* K2W2O7 (P21/c), (010) surface, 6.9 Å film: DFT (PBEsol) surface energy 0.2 J/m²
* TaMn2Si (Fm-3m), (110) surface, 6.2 Å film: hybrid DFT (HSE06) (remark: doubtful: it includes the strain energy of another functional's geometry) surface energy 1.4 J/m²
* ScAgSe2 (P-3m1), (10-10) surface, 13.4 Å film: DFT (PBEsol) surface energy 0.6 J/m²
* hexagonal CeGa2 (11-20) surface (P6/mmm), 8.4-Å-thick slab: DFT (PBEsol) surface energy 1.4 J/m²
* tetragonal Zr2MnCu (110) surface (P4/mmm), 6.8-Å-thick slab: hybrid DFT (HSE06) (remark: doubtful: it includes the strain energy of another functional's geometry) surface energy 2.0 J/m²
* AgAlS2 (Pna21), (010) surface, 3.9 Å film: mBEEF (remark: doubtful: it includes the strain energy of another functional's geometry) surface energy 0.4 J/m²
* cubic NH4At (110) surface (P-43m), 12.3-Å-thick slab: DFT-LDA (remark: doubtful: it includes the strain energy of another functional's geometry) surface energy 0.2 J/m²
* RhPd2In6 (P-3m1), (11-20) surface, 6.7 Å film: hybrid DFT (HSE06) (remark: doubtful: it includes the strain energy of another functional's geometry) surface energy 0.9 J/m²
* tetragonal Ti2NbCN2 (001) surface (I4/mmm), 12.8-Å-thick slab: PET-MAD-S 1.6 (machine-learned potential) surface energy 1.4 J/m²
* LaFeCN (P4/nmm), (100) surface, 9.0 Å film: BLYP (remark: doubtful: it includes the strain energy of another functional's geometry) surface energy 1.4 J/m²
* orthorhombic SrCO3 (110) surface (Ama2), 10.7-Å-thick slab: DFT (r2SCAN) surface energy 0.3 J/m²
* rhombohedral Hf2C (11-20) surface (R-3m), 8.2-Å-thick slab: DFT (PBEsol) surface energy 3.0 J/m²